* Mn2Fe2Rh5Hg3 [P4/mmm]: r2SCAN meta-GGA bulk modulus 141 GPa